rev-vdW-DF2 predicts that Mo(N(CH3)2)3 adsorbed on Si-terminated tetragonal MoSi2(112) has a shortest bond from adsorbate Mo to surface Si of 2.42 Å, a shortest bond from adsorbate Mo to surface Mo of 3.19 Å, a shortest bond from adsorbate N to surface Si of 1.82 Å, a longest Mo-N bond length within the adsorbate of 2.48 Å and a C-N bond length within the adsorbate of 1.47 Å.